Computed values

Calculations on Pd3PtSi2Ge2 (Cmc2_1, #36) with PBE (remark: doubtful: it includes the strain energy of another functional's geometry) yield a mixing energy relative to PtPd3Si4 and PtPd3Ge4 in the Cmc21 structure of 11.23 meV per atom. With PBE, we obtain for ordered PtPd3Si0.5Ge3.5 (Cm, #8) (remark: doubtful: it includes the strain energy of another functional's geometry) a mixing energy relative to PtPd3Si4 and PtPd3Ge4 in the Cmc21 structure of 2.416 meV per atom.